Computed values

- Fm-3m NaCl(110) on R-3m Ba3V2O8(01-12), fit 2: r2SCAN+rVV10 with HSE06 band edges band offset VBM(NaCl) − VBM(Ba3V2O8) 0.0741 eV, band offset CBM(NaCl) − CBM(Ba3V2O8) 1.42 eV
- I4/mmm TiAl3(112)/F-43m ZnS(110) interface: r2SCAN+rVV10 (remark: this method failed a lab check: work of separation) ideal work of separation 1.11 J/m^2
- Bi0.5La0.5ScO3–CaSnO3 heterointerface, coherently strained to (001)-oriented GdScO3: a dielectric-dependent hybrid + spin-orbit coupling band offset VBM(La0.5Bi0.5ScO3) − VBM(CaSnO3) 1.64 eV, theoretical E_g(Bi0.5La0.5ScO3) 3.79 eV, theoretical E_g(CaSnO3) 4.95 eV
- P-3m1 HfSe2(0001) on P-3m1 HfS2(0001): r2SCAN+rVV10 with HSE06 band edges band offset VBM(HfSe2) − VBM(HfS2) 1.14 eV, band offset CBM(HfSe2) − CBM(HfS2) 0.290 eV
- P6322 Ni3N(0001) on P42/mnm SnO2(100), fit 2: r2SCAN+rVV10 shortest nearest-neighbour distance across the interface 1.85 Å, potential step due to the interface dipole -1.03 eV
- P4/nmm HfSiS(001) on Fm-3m MgS(100): r2SCAN+rVV10 (remark: this method failed a lab check: work of separation) ideal work of separation 0.307 J/m^2
- V(110) bonded to rhombohedral oxyfluoride-structured YOF(0001): r2SCAN+rVV10 with HSE06 band edges electron Schottky barrier 2.35 eV
- L12 VCo3: DFT (r2SCAN) K_0 223 GPa